DFT results

crystal, case, theory, remark, result
the gas-phase reaction Mo(cyclo[CH2CHCHCHCHCHCH])(CO)2 + Si(OH)2(OSiH3)2 → MoH(cyclo[CH2CHCHCHCHCHCH])(OSi(OH)(OSiH3)2)(CO)2, second reactant: a molecular model of a geminal silanol; surface modeled: silica, ωB97X-D3(BJ), -, "activation entropy at 298 K and 1 bar (from separated reactants, singlet path) -209.7 J/(mol K); zero-point contribution to the activation enthalpy (from separated reactants, singlet path) -6.7 kJ/mol"
gas-phase insertion pathway from SiH(CH₃)₃ + SiH₂ to CH₃SiH₂SiH(CH₃)CH₃, -, ωB97X-D3(BJ), -, "activation entropy at 298 K and 1 bar (from separated reactants, singlet path) -157.7 J/(mol K); zero-point contribution to the activation enthalpy (from separated reactants, singlet path) 12.1 kJ/mol"
gas-phase reaction HfI4 + SiH3NHSiH3 → Hf(N(SiH3)2)I3 + HI, second reactant: a molecular model of an imide bridge; surface modeled: silicon nitride, ωB97X-D3(BJ), "another of the model's groups binds in the highest saddle, which may lie too low", "activation entropy at 298 K and 1 bar (from separated reactants, singlet path) -181.6 J/(mol K); zero-point contribution to the activation enthalpy (from separated reactants, singlet path) -9.6 kJ/mol"
gas-phase reaction Ru(chd)(CO)2 + cyclo[NHSiH2NHSiH2] → RuH(cyclo[NSiH2NHSiH2])(chd)(CO)2, "second reactant: a molecular model of a silazane ring of two Si; surface modeled: silicon nitride; chd: 1,3-cyclohexadiene", ωB97X-D3(BJ), a structure keeps a stray imaginary mode, "activation entropy at 298 K and 1 bar (from separated reactants, singlet path) -175.3 J/(mol K); zero-point contribution to the activation enthalpy (from separated reactants, singlet path) -7.6 kJ/mol"
gas-phase reaction Ru(EtCp)(dmpd) + Si(NH2)4 → Ru(NHSi(NH2)3)(EtCp) + Hdmpd, "second reactant: a molecular model of an amino group; surface modeled: silicon nitride; Hdmpd: 2,4-dimethyl-1,3-pentadiene, dmpd: 2,4-dimethylpentadienyl", ωB97X-D3(BJ), -, "activation entropy at 298 K and 1 bar (from separated reactants, singlet path) -186.5 J/(mol K); zero-point contribution to the activation enthalpy (from separated reactants, singlet path) -9.0 kJ/mol"
gas-phase ligand exchange Ru(CH3)Cp(CO)2 + Si2H6 → RuHCp(CO)2 + CH3SiH2SiH3, -, ωB97X-D3(BJ), -, "activation entropy at 298 K and 1 bar (from separated reactants, singlet path) -175.8 J/(mol K); zero-point contribution to the activation enthalpy (from separated reactants, singlet path) 5.2 kJ/mol"
formation of MoO(NH₂)(OH)I₂ from MoO₂I₂ and NH₃ via gas-phase addition, -, ωB97X-D3(BJ), -, "activation entropy at 298 K and 1 bar (from separated reactants, singlet path) -150.9 J/(mol K); zero-point contribution to the activation enthalpy (from separated reactants, singlet path) -1.4 kJ/mol"
protolytic elimination of H₂ from GeH₄ + N₂H₄ to form GeH₃NHNH₂ in the gas phase, -, ωB97X-D3(BJ), -, "activation entropy at 298 K and 1 bar (from separated reactants, singlet path) -129.4 J/(mol K); zero-point contribution to the activation enthalpy (from separated reactants, singlet path) -8.6 kJ/mol"
gas-phase protolysis Ir(C2H4)2Cp + CH3OH → Ir(C2H4)2(CH3O) + CpH, -, ωB97X-D3(BJ), -, "activation entropy at 298 K and 1 bar (from separated reactants, singlet path) -184.2 J/(mol K); zero-point contribution to the activation enthalpy (from separated reactants, singlet path) -4.7 kJ/mol"
ligand redistribution MoO₂Br₂(g) + SiH₂I₂(g) → MoO₂BrI(g) + SiH₂BrI(g), -, ωB97X-D3(BJ), -, "activation entropy at 298 K and 1 bar (from separated reactants, singlet path) -184.0 J/(mol K); zero-point contribution to the activation enthalpy (from separated reactants, singlet path) 2.5 kJ/mol"
gas-phase ligand exchange Pt(CH3)2(cod) + BH3 → PtH(CH3)(cod) + BH2CH3, "cod: 1,5-cyclooctadiene", ωB97X-D3(BJ), -, "activation entropy at 298 K and 1 bar (from separated reactants, singlet path) -153.5 J/(mol K); zero-point contribution to the activation enthalpy (from separated reactants, singlet path) 12.5 kJ/mol"
the gas-phase protolysis Pt(acac)2 + N2H4 → Pt(NH2NH)(acac) + Hacac, "Hacac: acetylacetone (enol), acac: acetylacetonate", ωB97X-D3(BJ), -, "activation entropy at 298 K and 1 bar (from separated reactants, singlet path) -159.6 J/(mol K); zero-point contribution to the activation enthalpy (from separated reactants, singlet path) 0.5 kJ/mol"
gas-phase abstraction reaction of H atoms with SiF₄ to give SiF₃ and HF, -, ωB97X-D3(BJ), -, "activation entropy at 298 K and 1 bar (from separated reactants, doublet path) -73.7 J/(mol K); zero-point contribution to the activation enthalpy (from separated reactants, doublet path) 7.8 kJ/mol"
gas-phase reaction Si(CH3)3(OCH3) + SiF(OSiH3)3 → SiF(CH3)3 + Si(OCH3)(OSiH3)3, second reactant: a molecular model of a fluoride; surface modeled: silica, ωB97X-D3(BJ), -, "activation entropy at 298 K and 1 bar (from separated reactants, singlet path) -225.2 J/(mol K); zero-point contribution to the activation enthalpy (from separated reactants, singlet path) 9.6 kJ/mol"
ligand redistribution Ga(CH₃)₃(g) + SiH₂Cl₂(g) → GaH(CH₃)₂(g) + SiHCl₂CH₃(g), -, ωB97X-D3(BJ), -, "activation entropy at 298 K and 1 bar (from separated reactants, singlet path) -183.3 J/(mol K); zero-point contribution to the activation enthalpy (from separated reactants, singlet path) 11.2 kJ/mol"
gas-phase reaction SiCl(CH3)3 + Si(OH)2(OSiH3)2 → Si(CH3)3(OSi(OH)(OSiH3)2) + HCl, second reactant: a molecular model of a geminal silanol; surface modeled: silica, ωB97X-D3(BJ), -, "activation entropy at 298 K and 1 bar (from separated reactants, singlet path) -213.0 J/(mol K); zero-point contribution to the activation enthalpy (from separated reactants, singlet path) 9.6 kJ/mol"